Q: What does PBEsol give for the step (edge ∥ [011]) on the (100) surface (Al termination) of RuAl (space group Pm-3m, #221) (unreconstructed, one layer high, from the vicinal (3 -1 1) surface with terraces 6.3 Å wide, second lowest-energy edge termination in PBEsol at midway chemical potentials, whose least coordinated atom is Al with 4 neighbours, with 1 more Al atom per period than the crystal and its terraces would have) (remark: such dipoles came out smaller than the few measured ones)?
A: The step-edge dipole p_step per unit cell along the step (positive if the work function drops) is -0.568 D.

Q: What does LDA on rescaled PBEsol geometries give for the [1-10] step on the (110) surface of Mo (space group Im-3m, #229) (unreconstructed, monatomic step, from vicinal (7 7 -2), terrace width 10.9 Å) (remark: such dipoles came out smaller than the few measured ones)?
A: The step-edge dipole p_step per unit cell along the step (positive if the work function drops) is 0.350 D.

Task: estimate the RPBE on rescaled PBEsol geometries result for the [010] step on the (100) surface of Al (space group Fm-3m, #225) (unreconstructed, monatomic step, from vicinal (301), terrace width 6.0 Å) (remark: rough, as it depends on the slab's thickness; such dipoles came out smaller than the few measured ones).
Answer: step-edge dipole p_step per unit cell along the step (positive if the work function drops) 0.037 D

Task: estimate the RPBE on rescaled PBEsol geometries result for the step edge parallel to [-12-10] (vicinal tilt toward (0001)) between (10-11) terraces of Ru (space group P6₃/mmc, #194) (vicinal surface: (30-34), unreconstructed, step height: one layer, terrace width: 15.6 Å, terrace termination: short d12, edge termination: lowest PBEsol energy, min. CN: 7 (Ru)) (remark: such dipoles came out smaller than the few measured ones).
Answer: step-edge dipole p_step per unit cell along the step (positive if the work function drops) 0.167 D

Q: What does LDA on rescaled PBEsol geometries give for the A step (close-packed, with a square microfacet) on the N-ended (111) surface of TiN (space group Fm-3m) (unreconstructed, one layer high, from the vicinal (112) surface with terraces 6.9 Å wide, second lowest-energy edge termination in PBEsol at midway chemical potentials, whose least coordinated atom is Ti with 3 neighbours, with 1.3 fewer N atoms per period than the crystal and its terraces would have) (remark: such dipoles came out smaller than the few measured ones)?
A: The step-edge dipole p_step per unit cell along the step (positive if the work function drops) is 1.821 D.

Q: What does PBEsol give for the open [11-2] step on the (111) surface of CoSi₂ (fluorite phase, stoichiometric monolayer step from vicinal (132), unreconstructed 7.5 Å terraces topped by an intact Si-Co-Si triple layer, edge termination ranked second in stability by PBEsol at the middle of the chemical potential range, its most undercoordinated atom Si with 5 neighbors) (remark: such dipoles came out smaller than the few measured ones)?
A: The step-edge dipole p_step per unit cell along the step (positive if the work function drops) is 0.310 D.

Q: What does PBEsol give for the densely packed, square-faceted A step on the (111) facet of Pt (space group Fm-3m, #225) (unreconstructed, monatomic step, from vicinal (557), terrace width 13.6 Å) (remark: rough, as it depends on the slab's thickness; such dipoles came out smaller than the few measured ones)?
A: The step-edge dipole p_step per unit cell along the step (positive if the work function drops) is 0.068 D.

Q: What does LDA on rescaled PBEsol geometries give for the [1-10] step on the (110) surface of WSi₂ (C11b structure, unreconstructed, one layer high, from the vicinal (2 2 -1) surface with terraces 15.6 Å wide, third lowest-energy edge termination in PBEsol at midway chemical potentials, whose least coordinated atom is W with 5 neighbours, with 1 fewer Si atom per period than the crystal and its terraces would have) (remark: such dipoles came out smaller than the few measured ones)?
A: The step-edge dipole p_step per unit cell along the step (positive if the work function drops) is 0.373 D.